First-principles data

We ran r2SCAN+rVV10 on the (113) surface plane of Ti<sub>6</sub>ON<sub>2</sub> (Pnnm) and found that its surface energy is 2.5 J/m2.
We ran DFT-r2SCAN on the (110) surface plane of filled β-Mn-type Mo<sub>3</sub>Pt<sub>2</sub>N and found that its surface energy is 2.8 J/m2.
We ran DFT-r2SCAN on Y<sub>17</sub>MnZr<sub>6</sub>O<sub>36</sub> (P1) and found that its energy of formation is -3.6 eV/atom.
We ran r2SCAN, with HSE06's ε∞ on inverse trirutile Cr<sub>2</sub>WO<sub>6</sub> and found that its static permittivity is 19.
When the (101) surface plane of Rb<sub>3</sub>MnBr<sub>5</sub> (I4/mcm) is calculated with DFT-r2SCAN (remark: perhaps lowered by a distortion), the surface energy is 0.3 J/m2.
We ran DFT-r2SCAN on Y<sub>2</sub>GaSbO<sub>7</sub> (Imma) and found that its net moment is 0.0 μB/atom.
We ran r2SCAN+rVV10 on Zr<sub>10</sub>Sn<sub>5</sub>Bi<sub>3</sub> (P-62m) and found that its volume is 22 Å³/atom.
We ran a hydrogen-like model (on r2SCAN+rVV10's band mass) on Br<sub>Se</sub> in zincblende magnesium selenide (remark: a hydrogen-like estimate) and found that its defect's donor level, below the conduction-band bottom is 0.07 eV and its defect's deepest level, from the nearer band edge is 0.07 eV.
When pyrochlore lanthanum stannate is calculated with DFT-r2SCAN, the binding energy of a hydrogen-like donor is 23.1 meV, the orbital radius of a hydrogen-like donor is 18.5 Å and the static permittivity that screens a point charge is 16.7.
We ran DFT-r2SCAN on GeNb<sub>2</sub>O<sub>6</sub> (Pnma) and found that its net moment is 0.0 μB/atom.
When the (11-1) surface plane of V<sub>47</sub>WN<sub>24</sub> (Cm) is calculated with DFT-r2SCAN, the surface energy is 2.8 J/m2.
When BiGeTe<sub>3</sub> (P-31m) is calculated with QSGW, the calculated band gap is 0.9 eV.
We ran r2SCAN+rVV10 on rock-salt YS (Fm-3m) and found that its calculated band gap is 0.0 eV. Experimentally, YS (Fm-3m) has a band gap of 0 eV (a metal, no gap).
We ran DFT-r2SCAN on Lu<sub>2</sub>TiO<sub>5</sub> (Cmcm) and found that its density is 7.10 g/cm³, its energy above competing phases is 74 meV/atom and its cohesive energy is 7.03 eV/atom.
We ran DFT-r2SCAN on Be<sub>i</sub> in Y<sub>8</sub>Si<sub>11</sub> (Imm2) and found that its change of the cell's net moment with one Be atom added is 0.00 μB.
We ran r2SCAN+rVV10 on Al2Se2S (Imm2) and found that its volume is 24 Å³/atom.
When SrRh2Sb2 (P4/nmm) is calculated with r2SCAN+rVV10 (remark: the magnetic order is undecided), the largest atomic moment is 0.31 μB, the magnetisation is 0.00 T, the size of the spin polarisation at Fermi level is 0.00 % and the lead of parallel spins over the best other order is -1 meV per magnetic atom.
We ran r2SCAN+U+rVV10 on SrCuO<sub>2</sub>(O<sub>2</sub>) (P-1) and found that its bulk modulus is 65 GPa.
We ran DFT-r2SCAN on Hf3Zr2Ge3 (Cmcm) (slab: large) (remark: −3.33 eV and −3.32 eV on other faces) and found that its adsorption energy of F by r2SCAN is -3.092 eV.
When KInSb4 (Pnma) is calculated with r2SCAN+rVV10, the density is 5.10 g/cm³, the energy above competing phases is -6 meV/atom and the cohesive energy is 2.75 eV/atom.
When CrSi2-type niobium digermanide is calculated with revTPSS, the volume is 16 Å³/atom.
When the (11-20) surface plane of rhombohedral Mn<sub>5</sub>Al<sub>8</sub> (slab: large) is calculated with DFT-r2SCAN, the adsorption energy of F by r2SCAN is -1.746 eV.
We ran r2SCAN+rVV10 on Zr<sub>3</sub>N<sub>2</sub> (R-3c) and found that its shear modulus is 125 GPa and its Young's modulus is 313 GPa.
We ran DFT-HSE06 on Mg<sub>2</sub>ZnO<sub>3</sub> (Immm) and found that its net moment is 0.0 μB/atom.